DFT results

formula	symmetry	case	method	remark	formation energy [eV atom⁻¹]
Ag2HgGeS2Te2	Ama2	-	DFT-r2SCAN	-	-0.17
YAg$_2$Si$_2$	#139	-	DFT-HSE06	-	-0.43
Zn$_2$SnAs$_3$	#9	-	DFT-PBEsol	-	-0.08
In3Ga2AsSb4	R3m	-	DFT (LDA)	doubtful: it includes the strain energy of another functional's geometry	-0.10
Cd2HgSeTe2	Imm2	-	AM05	doubtful: it includes the strain energy of another functional's geometry	-0.22
NbZrSTe$_3$	#156	-	RPA@r²SCAN	-	-0.85
Ge4SnS3Te2	R3m	-	r²SCAN+rVV10	-	-0.18
ZrSn$_2$S$_6$	#163	-	PET-OMat-S+D3(BJ) (machine-learned potential)	-	-0.85
ZrNb3Pt8	Immm	-	SevenNet-l3i5 (machine-learned potential)	-	-0.78
HfCr$_2$AlC$_2$	#194	-	PET-OMat-S (machine-learned potential)	-	-0.37
BaGa$_2$GeO$_6$	#148	R-3 site ordering, fraction of unlike pairs = 33%	DFT-r2SCAN	-	-2.20
Na₂TlPSe₄	I-42m, tetragonal	-	DFT-PBEsol	-	-0.56